Simulation summary

With DD-r2SCANH with spin-orbit coupling, we obtain for Ga4PbO7 [Pmn21] a computed VBM–CBM gap of 5.57 eV.

With DFT (r2SCAN), we obtain for MnBa2TeO6 [Fm-3m] a formation energy per atom of -2.32 eV per atom.

Calculations on the (110) surface of MgFeGaO4 [Imma] with r2SCAN+U yield a surface energy σ of 1.24 J/m^2.

With DFT (r2SCAN), we obtain for a La2SrSe4(100) slab [I-42d] (same facet, different termination) (remark: may be polar) a surface energy σ of 0.84 J/m^2.

Calculations on CdSbP [C2] with r2SCAN+rVV10 yield a cell volume per atom of 26.3 A^3/atom.

Calculations on MnS [P63/mmc] with DFT (r2SCAN) yield a formation energy per atom of -1.09 eV per atom. Experiment gives MnS (amorphous) a formation enthalpy of -51.1 kcal/mol (298 K, precipitated, pink).

With DFT-PBEsol, we obtain for TiSnSb [Fddd] a bulk modulus K of 95 GPa.

Calculations on Sr2VO9As2 [Cc] with hybrid DFT (HSE06) (remark: the magnetic order is undecided) yield a maximum atomic magnetic moment μ_max of 0.72 μB, a saturation magnetization of 0.06 T and a FM stabilisation energy against the most favourable competing order of 0.0 meV per magnetic atom.

With DFT (r2SCAN), we obtain for Li2RhGa [Fm-3m] a D_calc of 6.20 g cm⁻³, an energy relative to competing phases of 212 meV per atom, a crystal binding energy relative to isolated atoms of 3.14 eV per atom and a DOS at the Fermi level of 0.34 per eV per atom.

With DFT (r2SCAN), we obtain for Fe3ZrGe2 [P63/mmc] a computed VBM–CBM gap of 0.00 eV.

Calculations on KRbS [Pnma] with DFT (r2SCAN) yield a computed VBM–CBM gap of 2.86 eV.

Calculations on NaAu3O4 [C2/m] with DFT (r2SCAN) yield a formation energy per atom of -0.47 eV per atom.

With DFT (r2SCAN), we obtain for BiMgO3 [R3] a D_calc of 7.43 g cm⁻³, an energy relative to competing phases of 78 meV per atom and a crystal binding energy relative to isolated atoms of 4.26 eV per atom.

With DFT (r2SCAN), we obtain for a MnAg2GeS4(110) slab [I-4] a surface energy σ of 0.63 J/m^2.

With r2SCAN+U, we obtain for SnMn2CeO6 [R3] a shear modulus G of 59 GPa and a Young's modulus (Y) of 157 GPa.

With the RPA on formation and cohesion (on r2SCAN's orbitals), we obtain for Ca2LiSi2 [P4/mbm] a ΔEf^RPA of -0.36 eV per atom and a cohesive energy in the random-phase approximation of 3.05 eV per atom.